First-principles data

crystal, space group, functional, resistivity at 300 K [μΩ cm]
MgTi2Sn, P4/mmm, DFT-r2SCAN, 26
ScPdSi, P-62m, DFT-PBEsol, 35